With r²SCAN, we obtain for C on P's site next to Cd on In's site in zinc-blende InP in F-43m (charge -1, C3v symmetry, local vibrational mode: the highest of 2, 2-fold degenerate) (remark: a nearby empty level may soften the modes too much; may depend on the cell's size and k-points) a change in harmonic wavenumber when the defect's carbon-12 atom is replaced by carbon-13 of -19.8 cm-1.
Calculations on the complex formed by interstitial O and Be incorporated on the Si sublattice (O<sub>i</sub>–Be<sub>Si</sub>) in 4H-silicon carbide (4H polytype, charge 0, Cs symmetry, local vibrational mode: the highest of 2, shared by the defect's Be and O) with r²SCAN yield a ν<sub>harm</sub>(¹⁸O) − ν<sub>harm</sub>(¹⁶O) for isotopic substitution of the defect O of -19.4 cm-1 and a harmonic wavenumber shift on replacing ¹²C with ¹³C at a neighboring site 1.71 Å from the defect Be atom of -0.9 cm-1.
Calculations on the complex formed by interstitial H and Zr incorporated on the Ga sublattice (H<sub>i</sub>–Zr<sub>Ga</sub>) in β-gallium(III) oxide (charge 0, at a 6-fold site of Ga, Cs symmetry, local vibrational mode: the 2nd highest of 3) with r²SCAN yield a Δω<sub>harm</sub> (H→D at the defect) of -338.9 cm-1, a harmonic isotopic frequency ratio ω_H/ω<sub>D</sub> (D substituted for the H atom of the defect) of 1.351 and a ¹⁶O → ¹⁸O isotope shift of the harmonic frequency for an O atom 2.25 Å from the defect H atom of -3.3 cm-1.
Calculations on N on O's site next to a vacancy of Al in α-Al2O3 in R-3c (charge -3, C1 symmetry, local vibrational mode: the only one) with r²SCAN (remark: its lab check passed, but had no case like this; may lie within the host's longitudinal optical band) yield a change in harmonic vibrational frequency on ¹⁵N labelling of the ¹⁴N atom of the defect of -21.4 cm-1.
With r²SCAN, we obtain for the complex formed by interstitial O and interstitial O (O<sub>i</sub>–O<sub>i</sub>) in zinc-blende Si<sub>0.5</sub>Ge<sub>0.5</sub> (an ordered alloy, charge 0, Cs symmetry, local vibrational mode: the 6th highest of 7, in a phonon gap) (remark: its lab check passed, but had no case like this) a Δω<sub>harm</sub> (¹⁶O → ¹⁸O at both defect O atoms) of -7.1 cm-1 and a Δω<sub>harm</sub> (²⁸Si→³⁰Si, one Si at 1.61 Å from defect O) of -3.5 cm-1.
With r²SCAN, we obtain for the complex formed by Si incorporated on the Hf sublattice and C incorporated on the O sublattice (SiHf–CO) in ordered Hf<sub>0.5</sub>Zr<sub>0.5</sub>O<sub>2</sub> in Pc, no. 7 (polar orthorhombic phase, Hf and Zr in alternate (001) planes, charge +2, at a 4-fold site of O, C1 symmetry, local vibrational mode: the 3rd highest of 3, shared by the defect's Si and C) (remark: its lab check passed, but had no case like this; may lie within the host's longitudinal optical band) a change in harmonic wavenumber when the defect's carbon-12 atom is replaced by carbon-13 of -14.9 cm-1, a Δω<sub>harm</sub> (²⁸Si→³⁰Si at defect Si) of -3.3 cm-1 and a ¹⁶O → ¹⁸O isotope shift of the harmonic frequency for an O atom 1.44 Å from the defect C atom of -13.0 cm-1.
Calculations on the complex formed by Te incorporated on the P sublattice and N incorporated on the P sublattice (TeP–NP) in gallium phosphide (GaP) (charge +1, Cs symmetry, local vibrational mode: the 2nd highest of 3) with r²SCAN yield a change in harmonic vibrational frequency on ¹⁵N labelling of the ¹⁴N atom of the defect of -14.3 cm-1.
Calculations on the complex formed by Mn incorporated on the Ga sublattice and B incorporated on the Ga sublattice (MnGa–BGa) in gallium nitride (GaN) (charge -1, C1 symmetry, local vibrational mode: the 2nd highest of 7) with r²SCAN (remark: may lie within the host's longitudinal optical band) yield a ¹¹B→¹⁰B isotope shift of the harmonic frequency for the defect's B atom of 11.4 cm-1.
Calculations on the complex formed by interstitial H and Al incorporated on the Ge sublattice (H<sub>i</sub>–Al<sub>Ge</sub>) in rutile germania in P4<sub>2</sub>/mnm, no. 136 (charge 0, C1 symmetry, local vibrational mode: the 3rd highest of 4, a bend or wag of H across its bond to O) with r²SCAN (remark: may lie within the host's longitudinal optical band) yield a ¹⁶O → ¹⁸O isotope shift of the harmonic frequency for an O atom 0.98 Å from the defect H atom of -4.5 cm-1.
With r²SCAN, we obtain for the complex formed by N incorporated on the O sublattice and Mg incorporated on the Zr sublattice (NO–MgZr) in m-zirconium dioxide (charge +3, at a 3-fold site of O, C1 symmetry, local vibrational mode: the highest of 3) (remark: its lab check passed, but had no case like this) a change in harmonic vibrational frequency on ¹⁵N labelling of the ¹⁴N atom of the defect of -23.8 cm-1 and a ¹⁶O → ¹⁸O isotope shift of the harmonic frequency for an O atom 1.26 Å from the defect N atom of -22.2 cm-1.
Calculations on C on Al's site in wurtzite AlN in P63mc (charge 0, Cs symmetry, local vibrational mode: the 2nd highest of 3) with r²SCAN yield a change in harmonic wavenumber when the defect's carbon-12 atom is replaced by carbon-13 of -23.0 cm-1.
Calculations on S on O's site next to Zr on Si's site in α-quartz SiO2 in P3221 (charge +3, C1 symmetry, local vibrational mode: the only one, mainly a stretch of O-S, in a phonon gap) with r²SCAN (remark: its lab check passed, but had no case like this; may lie within the host's longitudinal optical band) yield an isotopic shift of the harmonic frequency on replacing the defect's ³²S with ³⁴S of -5.9 cm-1.
With r²SCAN, we obtain for the complex formed by the Al vacancy and O incorporated on the As sublattice (VAl–OAs) in aluminum arsenide (AlAs) (charge -2, C3v symmetry, local vibrational mode: the highest of 4, 2-fold degenerate) a ν<sub>harm</sub>(¹⁸O) − ν<sub>harm</sub>(¹⁶O) for isotopic substitution of the defect O of -19.1 cm-1.
Calculations on the complex formed by the Ga vacancy and N incorporated on the As sublattice (VGa–NAs) in gallium arsenide (GaAs) (charge -1, C3v symmetry, local vibrational mode: the 2nd highest of 2) with r²SCAN (remark: the ground state's spin is unsure; the cell may be too small) yield a change in harmonic vibrational frequency on ¹⁵N labelling of the ¹⁴N atom of the defect of -5.3 cm-1.
Calculations on the complex formed by interstitial H and S at a substitutional site (H<sub>i</sub>–S<sub>C</sub>) in cubic diamond (carbon) (charge -1, Cs symmetry, local vibrational mode: the 2nd highest of 3, a bend or wag of H across its bond to S) with r²SCAN yield a Δω<sub>harm</sub> (H→D at the defect) of -531.9 cm-1 and a harmonic isotopic frequency ratio ω_H/ω<sub>D</sub> (D substituted for the H atom of the defect) of 1.361.
Calculations on the complex formed by a native O interstitial and Zr incorporated on the Y sublattice (O<sub>i</sub>–Zr<sub>Y</sub>) in cubic yttria (charge -2, C1 symmetry, local vibrational mode: the 2nd highest of 2) with r²SCAN (remark: its lab check passed, but had no case like this; may lie within the host's longitudinal optical band) yield a ν<sub>harm</sub>(¹⁸O) − ν<sub>harm</sub>(¹⁶O) for isotopic substitution of the defect O of -2.3 cm-1.